formula & symmetry & case & method & result \\
\hline
Ho7PtI12 & R-3 & (10-10) slab, outermost layer I, subsurface I, I, Ho, I, Ho, I, I, Ho and HoPt & r²SCAN+rVV10 & surface relaxation Δz of the outer I atoms (relative to the slab center, outward positive) -0.03 angstrom \\
Fe(BF4)F & C2/c & (001) slab, outermost layer half a plane of Fe, subsurface F & r²SCAN+U & surface relaxation Δz of the outer Fe atoms (relative to the slab center, outward positive) -1.41 angstrom \\
Ca2CrVO7 & Cm & (010) slab, outermost layer Ca, subsurface 2 O & r²SCAN+U & surface relaxation Δz of the outer Ca atoms (relative to the slab center, outward positive) -0.29 angstrom \\
α-CsHF2 & I4/mcm & (100) slab, outermost layer F, subsurface CsH & r²SCAN & surface relaxation Δz of the outer F atoms (relative to the slab center, outward positive) -0.19 angstrom \\
Mn2Au & I4/mmm & (110) slab, outermost layer Mn2Au, subsurface Mn2Au & r²SCAN & surface relaxation Δz of the outer Mn atoms (relative to the slab center, outward positive) 0.00 angstrom; surface relaxation Δz of the outer Au atoms (relative to the slab center, outward positive) -0.02 angstrom \\
BaDy2PdO5 & P4/mbm & (101) slab, outermost layer Dy, subsurface 2 O & r²SCAN & surface relaxation Δz of the outer Dy atoms (relative to the slab center, outward positive) -0.30 angstrom \\
NdBi & Fm-3m & (111) slab, outermost layer half a plane of Nd, subsurface Bi & r²SCAN+rVV10 & surface relaxation Δz of the outer Nd atoms (relative to the slab center, outward positive) -0.47 angstrom \\
SrCuP & P6_3/mmc & (10-11) slab, outermost layer half a plane of Sr, subsurface Cu & r²SCAN & surface relaxation Δz of the outer Sr atoms (relative to the slab center, outward positive) -0.27 angstrom \\
La2AgSn2 & C2/m & (001) slab, outermost layer La, subsurface Sn & r²SCAN & surface relaxation Δz of the outer La atoms (relative to the slab center, outward positive) -0.07 angstrom \\
BaAg2Sn2 & I4/mmm & (103) slab, outermost layer Ag, subsurface Sn & r²SCAN & surface relaxation Δz of the outer Ag atoms (relative to the slab center, outward positive) -0.56 angstrom \\
C6H6O4 & P2_1/m & (10-1) slab, outermost layer O (out of CO2), subsurface O, H, CO (out of CO2) and C2H & r²SCAN+rVV10 & surface relaxation Δz of the outer O atoms (relative to the slab center, outward positive) -0.04 angstrom \\
Na2Zn(OH)4 & P21/c & (010) surface, ending in H over Na, H (out of OH2), O, OH (out of OH2) and OH & r²SCAN & surface relaxation Δz of the outer H atoms (relative to the slab center, outward positive) -0.08 angstrom \\
YPd2Ge & Pnma & (100) slab, outermost layer Y, subsurface Ge & r²SCAN & surface relaxation Δz of the outer Y atoms (relative to the slab center, outward positive) -0.28 angstrom \\
cotunnite (PbCl2) & Pnma & (100) surface, ending in Cl over Pb and Cl & r²SCAN+rVV10 & surface relaxation Δz of the outer Cl atoms (relative to the slab center, outward positive) 0.27 angstrom \\
EuPdIn2 & Cmcm & (001) slab, outermost layer In, subsurface EuPd & r²SCAN & surface relaxation Δz of the outer In atoms (relative to the slab center, outward positive) -0.07 angstrom \\
ZnMoTeO6 & P2_12_12 & (013) slab, outermost layer half a plane of O, subsurface half a plane of Te, O (out of ZnO2), half a plane of O, Mo, O, O, half a plane of O, ZnO (out of ZnO2), half a plane of Te, ZnO2, half a plane of O and Mo & r²SCAN+rVV10 & surface relaxation Δz of the outer O atoms (relative to the slab center, outward positive) -0.13 angstrom \\